CoAl [P2_13, #198] by PBEsol+SOC => density of states within about 0.4 eV of the Fermi energy 0.951 states/eV per atom
BaSb2O6 [P4/mmm, #123], (001) biaxial strain, ε = +2% by AM05 => density of states within about 0.2 eV of the Fermi energy 0.264 states/eV per atom
Na2BeGeSe4 [I-4, #82] by DFT (PBEsol) => hole effective mass mh* harmonically averaged over directions 0.468 m_0
ZrMo2S8 [P-3m1] by r²SCAN+D3(BJ) (remark: doubtful) => c 6.144 Å
Mg2Ge [P4/nmm] by r2SCAN meta-GGA => mass density 3.300 g/cc, average nearest-neighbour interatomic distance 2.701 Å, lattice parameter a 4.197 Å, c 6.926 Å, ⟨d⟩ from the Ge site to its 9 NNs 2.874 Å [experiment: Mg2Ge (antifluorite, Fm-3m): density 3.08 g/cm³]
HfZrSe2Te2 [P-3m1, #164], +1% biaxial strain parallel to (0001), zero out-of-plane strain by rVV10 => lowest q = 0 optical phonon frequency ν_opt (minus sign if imaginary) 20.99 cm^-1
SrCu2GeSi [I4mm, #107] by r2SCAN meta-GGA => resistivity ρ at 300 K 10.5 micro-ohm cm
InGa3PSb3 [Cm, #8] by optB86b-vdW => calculated energy gap 0.00 eV
B3N2P [C222] by DFT (PBEsol) => calculated energy gap 1.17 eV
GaAl2N3 [P4/nmm, #129], at a pressure of 20 GPa by r2SCAN meta-GGA => lowest q = 0 optical phonon frequency ν_opt (minus sign if imaginary) 168.1 cm^-1, lattice thermal conductivity at 300 K, averaged over x, y and z 43.99 W/mK, phonon thermal conductivity κph in the plane normal to c at 300 K 50.27 W/mK, lattice thermal conductivity parallel to c (300 K) 31.44 W/mK, Tr(κL)/3 at 300 K with zero isotopic mass variance 44.47 W/mK
Pd3Pt5In4 [P-1, #2] by DFT (PBEsol) => bulk modulus B 185 GPa
SnPb3 [R3m] by PET-OMat-S (machine-learned potential) => highest Γ-point phonon frequency of the simulation cell 130.5 cm^-1
YTiMoIr2 [I-4m2, #119] by r2SCAN meta-GGA => density of states within about 0.2 eV of the Fermi energy 0.642 states/eV per atom, ħω_p (directional average) 3.800 eV, ωp (basal plane) 4.050 eV, intraband plasma frequency ωp (E ∥ c) 3.243 eV, product of resistivity and electron mean free path, averaged over directions 14.04 10⁻¹⁶ Ω m², basal-plane ρλ 12.43 10⁻¹⁶ Ω m²
Sc3Mo [Immm, #71] by LDA (VWN) => calculated energy gap 0.00 eV
La2ZnHg5Si2 [Amm2, #38] by SevenNet-0 (machine-learned potential) => formation energy from the elements -0.26 eV per atom
La2IrPd [Amm2, #38] by PET-OMat-S (machine-learned potential) => bulk modulus B 77 GPa